First-principles data

Ta2Nb3 (space group Fmmm)
functional: r2SCAN
cell volume per atom: 18.1 Å³/atom

rhombohedral Cd4ZnS3Te2 (space group R3m)
functional: LDA
cell volume per atom: 26.6 Å³/atom